crystal	space group	system	method	remark	result
GaInO4Zn	-	primary knock-on oxygen atom, layered, Ga/Zn-ordered structure, axes b < a < c, bonded to 1 Ga and 3 In, 182-atom cell at 0 K, kicked along [-1 0.76 0.51], 20° from pointing at a bonded neighbour, on a line that passes 0.8 Å from the In atom 2.1 Å ahead, one trajectory after a recoil of 29.7 eV	RPBE on r2SCAN geometries	not checked against measurements; may be off, as a trajectory didn't conserve energy well; may depend on the k-points and the cell's size	trajectory maximum of E_pot − E_pot(perfect crystal) 19.12 eV
HfZrO4	Pc	C on O's site next to interstitial H, on the O site with 2 Hf + 2 Zr neighbours at a mean 2.19 Å, net spin 1 μB at charge 0 and 0 μB at charge -1, in a metastable form at charge 0	HISS	one charge is never the lowest (negative U); the host also self-traps holes; such barriers missed their lab check, and real ones can be far lower	non-radiative hole-capture barrier by Marcus theory, starting from charge state -1 0.87 eV